At the r2SCAN+rVV10 level, N2 adsorbed on the Mo(110)(2×1)-O surface with O in threefold hollows at 1/2 ML (intact molecule, surface coverage 0.89 nm^-2) shows a net Bader charge of the adsorbate of -0.19 e and a work function change upon adsorption of -0.03 eV.